h-BN, substitutional Be impurity at the B site complexed with a B-on-N antisite defect, at the measured lattice, charge 0, spin 1/2, about Cs symmetry, nucleus: B with 2 N at 1.41 to 1.47 Å and 1 B at 1.59 Å, 1.59 Å from the atom with the most spin, mean of 2 alike
functional: r2SCAN on HSE06 geometries
boron-11 quadrupole coupling constant (QCC): 4.11 MHz
Voronoi spin population of the atom: 0.051 electrons